DFT results

Fe2O5Rb6 (Cm) by r2SCAN -> mean distance from the Rb site to its first shell of neighbours 2.901 Å
O4Rb3Sb (Imm2), in the unit cell of Cs3SbO4 by HSE06 (remark: doubtful: a label or description may not fit the structure that was computed) -> mean distance from the Rb site to its first shell of neighbours 3.217 Å